Calculated properties

crystal & space group & case & functional & remark & result \\
\hline
In$_3$SbSe$_6$ & - & sheet, on the lattice of Bi3SbSe6 & GGA-PBE & - & ionisation energy 5.88 eV \\
Sr2HfSnO6 & P4/mmm & - & WC & doubtful: it includes the strain energy of another functional's geometry & E$_f$ -2.84 eV/atom \\